First-principles data

interstitial O near the interface of HfO2/SiO2 on Si(110) (2.3 Å into the amorphous HfO2 from interface 3, the second interface of SiO2 with HfO2, bonded to 3 Hf + 1 O at charge 0, bonded to 2 Hf at charge -2) was studied in HISS (remark: one site in one model; shallow levels aren't counted), where its stable charge across the gap of Si equals -2 e.
Within HSE, interstitial O near the interface of Hf0.5Zr0.5O2/SiO2 on Si(001) (2.6 Å into the amorphous SiO2 from interface 4, the lower (001) face of Si against SiO2, bonded to 1 O + 1 Si at charge 0) (remark: one site in one model; shallow levels aren't counted) is found to have a stable charge across the gap of Si of 0.00 e.
the Sb-substituted Si dangling bond with N_2O back-bonds near the Si2N2O/Si(001) interface (3.4 Å into the amorphous Si2N2O from interface 2) was studied in HISS (remark: one site in one model; shallow levels aren't counted), where its stable charge across the gap of Si equals 0.00 e.
A Si dangling bond (backed by three Si, a centre of the Pb family) with added NH2 near the interface of Si4O5N2 on (001)-oriented Si (0.9 Å into the Si from interface 1) was studied in HISS (remark: one site in one model; shallow levels aren't counted; a lower structure may be missing), where its stable charge across the gap of Si equals 0.00 e.
Within HSE, a regular Si-Si bond with added H and F near the interface of nitrided SiO2 on Si(001) (1.2 Å into the Si from interface 1) (remark: one site in one model; shallow levels aren't counted) is found to have a stable charge across the gap of Si of 0.00 e.